Q: What does GGA-PBEsol give for tetragonal ScGaAl2N4 in P-42m (external pressure of 10 GPa)?
A: The relative volume variation is -4.891 %.